| crystal | space group | system | functional | result |
|---|---|---|---|---|
| W2CoPt | Pmm2 | - | PBEsol | Poisson's ratio (Hill average) 0.282; longitudinal speed of sound in a polycrystal 5.352 km/s; transverse speed of sound in a polycrystal 2.947 km/s; elastic Debye temperature 405.8 K |
| orthorhombic La2Co4Bi3As | Amm2, No. 38 | - | PBEsol | volume 20.4 Å³ per atom |
| orthorhombic CuSbTe | Pmn21, No. 31 | in the NiSbTe lattice | r²SCAN | density of states within about 0.2 eV of the Fermi level 0.377 states/eV per atom; Drude plasma energy (mean over directions) 4.388 eV; resistivity times mean free path, ρλ (mean over directions) 17.65 10⁻¹⁶ Ω m² |
| SrCaI2Br2 | P-1 | - | SevenNet-0 (machine-learned potential) | volume 37.3 Å³ per atom |